Simulation summary

Calculations on the Au<sub>Si</sub>–N<sub>Si</sub> center in diamond cubic elemental silicon (charge 0, spin 1, about C3v symmetry, nucleus: Si with 4 Si at 2.35 to 2.36 Å, 7.7 Å from the atom with the most spin, mean of 6 alike) with HSE06 (remark: the ground state is unsure; the isotropic part lacks core polarization) yield an isotropic ²⁹Si hyperfine coupling a of -3.85 MHz and an axial ²⁹Si hyperfine coupling b (A∥ = a + 2b) of -1.05 MHz.

Calculations on the surface reaction CH<sub>3</sub>CH<sub>2</sub>CH<sub>3</sub>_ads → CH<sub>3</sub>CH<sub>2</sub>CH<sub>2</sub>_ads + H_ads on CoSi(100), Co/Si termination with rev-vdW-DF2 (remark: this method missed its lab check) yield an activation barrier from the adsorbed reactant of 0.71 eV and an energy of the transition state relative to the gas-phase reactant of 0.23 eV.

With r2SCAN with half a core hole, we obtain for an O atom (of a hydroxyl; neighbours Ga at 1.87 Å (which has 4 O), Zn at 2.09 Å (4 O), Zn at 2.09 Å (4 O); H at 1.000 Å; 1.0 Å from the defect) at interstitial H (charge +1; as a hydroxyl; nearest metals Ga at 2.5 Å, Zn at 2.5 Å, Zn at 2.5 Å, Zn at 2.6 Å and Ga at 3.0 Å) in InGaZnO<sub>4</sub> with an amorphous structure (1 eV broadening, energy scale calibrated to ZnO's measured peak) (remark: such values missed their lab check; a learned potential made the glass) an onset of the O K-edge absorption (where the cross-section reaches 0.25 Mb) of 534.43 eV, a centroid of the O K-edge absorption (over 528 to 548 eV) of 540.46 eV and a peak energy of the O K-edge absorption (the only peak) of 540.0 eV.

Calculations on Al(CH<sub>3</sub>CH(CH<sub>2</sub>)CH<sub>3</sub>) adspecies on the (111) surface of Al/Sc-terminated Al<sub>3</sub>Sc with rev-vdW-DF2 yield a net Bader charge on the adsorbate of 0.37 e, a work function change on adsorption (one adsorbate per 1.16 nm²) of -0.35 eV and a highest harmonic wavenumber of the adsorbate of 3010 cm-1.

With harmonic transition-state theory on RPBE//rev-vdW-DF2, we obtain for the splitting of adsorbed O<sub>2</sub> into 2 adsorbed oxygen atoms on the ruthenium (0001) surface carrying 2.9 C<sub>2</sub>H<sub>5</sub> species per square nanometer (1.02 nm² cell) (remark: an adsorbed state may be short-lived; it may split as it lands; the layer rearranges into a higher form than its reference, and a lower one may exist; the search may have missed a lower arrangement of the layer; no saddle, as the path falls straight to the products) a log10 of the forward rate constant in s⁻¹ (200 °C) of 10.8, a log10 of the forward rate constant in s⁻¹ (300 °C) of 11.3 and a log10 of the forward rate constant in s⁻¹ (400 °C) of 11.6.

With r2SCAN, we obtain for o-Hf<sub>0.5</sub>Zr<sub>0.5</sub>O<sub>2</sub> (Pca2₁, polar) ((111) film at -1% biaxial strain, one quasi-random Hf16Zr16O64 cell, uniform polarization reversal with oxygen crossing the cation planes, through Pbcm) (remark: not checked against measurements) a switching barrier of 156.3 meV per formula unit and a spontaneous polarization (half the charge switched along c) of 67.3 μC/cm².

With r2SCAN+rVV10, we obtain for the 4-formula-unit SrTiO<sub>3</sub> perovskite supercell with 3 Ba substituted for Sr (lowest arrangement found, (001) film at -1% biaxial strain, space group Pm) (remark: not checked against measurements; functionals give different space groups; for one orientation of the dopants) a largest displacement of O from its ideal site of 0.05 Å.

Calculations on the gas-phase reaction GeHI3 → GeI3 + H with r2SCAN-D4//PBE0-D3(BJ) yield a bond dissociation enthalpy at 298 K of 274.1 kJ/mol.

With r2SCAN+rVV10, we obtain for monoclinic (P21/c) HfO2 with Er on 6.25% of the cation sites and compensating vacancies on 1.56% of the O sites (clamped to the polar phase's (001) plane at -2% biaxial strain, in its own lowest orientation, one quasi-random Hf30Er2O63 cell) (remark: not checked against measurements) a shortest edge of the pseudocubic cell of 4.931 Å, a middle edge of the pseudocubic cell of 5.139 Å and a longest edge of the pseudocubic cell of 5.362 Å.

Calculations on HF attack on SiH<sub>3</sub>-Cl with Si–Cl cleavage in water (3 further explicit waters, etchant at 1 mol/L, associative path) with ωB97M-V/C-PCM//B3LYP-D4 (remark: this method missed its lab check; no saddle was found, so a constrained structure stands in for it) yield a Gibbs energy of the second transition state relative to the separated reactants (Si-Cl breaks, 25 °C) of 32.4 kJ/mol.

Calculations on a freestanding (10-10)-oriented film of wurtzite AlN (P63mc, 4 cation layers thick) (bare) with HSE06 on r2SCAN+rVV10 geometries (remark: not checked against measurements; the k-mesh can miss a band edge) yield an electron affinity (from the bulk band edge, mean of both faces) of 1.08 eV.

Calculations on an O atom (bonded to 1 In and 3 Ga; 3.48 Å from the defect) at interstitial H (charge -1; as a hydroxyl; nearest metals Ga at 2.5 Å, In at 2.6 Å, Ga at 2.7 Å, Ga at 3.0 Å and Ga at 3.1 Å) in amorphous In-Ga mixed oxide with a molar In-to-Ga ratio of 1:5 with r2SCAN (remark: not checked against measurements; a learned potential made the glass; metals trap two of the electrons, and in HSE06 such forms are almost never as stable as charge +1; without the cell's charged background, about 0.2 eV higher per unit of positive charge; with the core hole its sign may differ) yield an initial-state O 1s binding-energy shift (relative to its element's mean in the defect-free film) of 0.08 eV and an initial-state O 1s binding-energy shift (relative to the same atom without the defect) of 0.06 eV.

With ωB97M-V/SMD//B3LYP-D4, we obtain for the aqueous cleavage of the Si-C bond of SiF3-CH3 (a cluster model of a low-k organosilicate) by F⁻ (1 further explicit water, etchant at 1 mol/L, associative path) (remark: this method missed its lab check; the change with temperature is unreliable; with so few waters the separated reactants lie too high, so the etchant seems too reactive) a Gibbs energy barrier at 80 °C (largest rise from the reactants or any minimum reached first) of 133.1 kJ/mol and a log10 of the Eyring rate per bond in s⁻¹ (80 °C, 1 mol/L of etchant) of -6.8.

With PBEsol+SOC + Landauer transport, we obtain for the bcc W(110) / CsCl-type RhAl(110) junction (listed from the bottom up, matched at 11:6 surface cells, strained by up to 0.9%, each crystal's close-packed rows turned from the last one's by 9°) (remark: the same calculation in r2SCAN missed its lab check on sharp joins of pure metals; an idealized interface) a specific resistance of 4.02 fΩ m², a mean electron reflection probability (incident from the lower W) of 77.8 %, a mean electron reflection probability (incident from the upper RhAl) of 58.6 % and a Landauer conductance per area of 0.1699 ×10¹⁵ S/m².

Calculations on the reaction Hf* + F* + Hacnac(g) → Hf(acnac)* + HF(g) (acnac = 4-iminopent-2-en-2-olate) at a top Hf atom (originally bonded to 6 F) on HfF<sub>4</sub> (100) surface (1.52 nm² cell) with HSE06-D3(BJ)//r2SCAN+rVV10 (remark: not checked against measurements) yield a reaction energy of the ligand's uptake of -1.17 eV.

With transition-state theory on optB88-vdW//r2SCAN+rVV10 (no better than guessing on published processes), we obtain for the initial uptake of MoF6 with no inhibitor on bare C54-TiSi2(001) versus amorphous Si3N4 with 4.3 NH2 and 4.3 NH per nm² (precursor at 10 Pa) (remark: r2SCAN+rVV10 missed its lab check on sticking probabilities; first steps on ideal surfaces, not a film's selectivity; one patch of a glass that a learned potential made; the limits are for a further step that takes 1 s or no time; the slab has a lower form; this approach missed its lab check on selectivity; uptake on TiSi2(001) may be too high) a lower limit of log10 of the uptake rate on TiSi2(001) over that on Si3N4 (550 °C) of 1.4 and a upper limit of log10 of the uptake rate on TiSi2(001) over that on Si3N4 (550 °C) of 2.4.